- C14 Laves phase NbFe$_{2}$ (P6$_{3}$/mmc), -1.5% biaxial strain in the (0001) plane: PBEsol (remark: doubtful) net magnetic moment 0.15 μB/atom
- VSiC$_{2}$ (P3m1), on the lattice of NbSiC2: PBE net magnetic moment 0.11 μB/atom
- RbKMn$_{4}$As$_{4}$ (Cmmm): PBE net magnetic moment 0.00 μB/atom
- CrCo$_{3}$Ge$_{2}$O$_{8}$ (Imma): r2SCAN net magnetic moment 0.83 μB/atom
- As$_{2}$IrCoO$_{6}$ (P4mm): LDA net magnetic moment 0.18 μB/atom
- VZrS$_{2}$Se$_{2}$, nanosheet: PBE net magnetic moment 0.18 μB/atom
- PtNi$_{3}$ (Pmmm): PBEsol net magnetic moment 0.58 μB/atom; vs experiment: Ni0.75Pt0.25 (alloy): saturation moment per atom = 0.44 μB
- NaVP2S7 (C2): PBE net magnetic moment 0.18 μB/atom